formula & space group & theory & remark & result \\
\hline
orthorhombic Y$_{4}$IrSi$_{3}$ & Pmm2 & DFT (r2SCAN) & metallic, and in good metals electrons carry most of the heat & bulk over shear modulus 1.90; longitudinal sound speed 5.20 km/s; transverse sound speed 2.89 km/s; mean sound speed 3.22 km/s; Debye temperature 343 K; minimum lattice thermal conductivity 0.78 W/(m K) \\
orthorhombic AlRhSe$_{3}$ & Pnma & DFT (r2SCAN) & - & hole mass (along b) 1.4 m_e; hole mass (along a) 1.8 m_e; hole mass (along c) 1.9 m_e \\
triclinic C$_{12}$H$_{14}$N$_{2}$OS & P$\bar{1}$ & r2SCAN+rVV10 & - & electron density of states mass 8.7 m_e; effective density of conduction states at 300 K 6.4e+20 per cm³; distance to the next conduction band 0.02 eV; hole mass 9.4 m_e; hole density of states mass 9.2 m_e; effective density of valence states at 300 K 7e+20 per cm³ \\
hexagonal BaPt$_{3}$Ga$_{2}$ & P6/mmm & DFT (r2SCAN) & - & bulk modulus 130 GPa \\